Simulation summary

stannite-type CuZn$_2$GaSe$_4$, (102) facet
functional: r2SCAN
remark: on (102), next to Ga and Se
kinetic barrier to dissociation of surface-bound H$_2$ with the r2SCAN meta-GGA: 0.96 eV
r2SCAN H$_2$(g) dissociative chemisorption barrier: 0.904 eV
E$_{FS}$(H$_2$ dissociation, adjacent fragments, r²SCAN): 0.14 eV
r2SCAN transition-state energy for H$_2$ dissociation: 0.90 eV

MnRuAs$_2$ (P2$_1$/m, No. 11), (10-1) facet
functional: r2SCAN
E$_{ad}$ (intact H$_2$O, r2SCAN): -0.73 eV